monoclinic hafnium dioxide in P21/c, No. 14, substitutional vanadium impurity at the hafnium site / HSE (remark: less sure for a partly filled d or f shell; the host's gap may be too narrow; this method missed its lab check) / transition level above valence band (+1/0): 1.60 eV / transition level below conduction band (+1/0): 4.08 eV / transition level above valence band (0/-1): 2.44 eV / transition level below conduction band (0/-1): 3.25 eV / transition level above valence band (-1/-2): 4.66 eV / transition level below conduction band (-1/-2): 1.03 eV